## bixbyite In2O3 in Ia-3, C on O's site next to F on O's site, charge 0, spin 1/2, about C1 symmetry, nucleus: In with 4 O at 2.11 to 2.23 Å and 1 C at 2.17 Å, 2.17 Å from the atom with the most spin
HSE06 results
remark: this charge is never the stable one; the isotropic part lacks core polarization
¹¹⁵In isotropic hyperfine constant: 62.4 MHz
axial component of the ¹¹⁵In hyperfine tensor, (A∥ − a_iso)/2: 18.9 MHz